GGA-PBE run on bcc elemental iron, (110) surface, 9.9 Å film finished: net spin moment = 2.30 Bohr magnetons per atom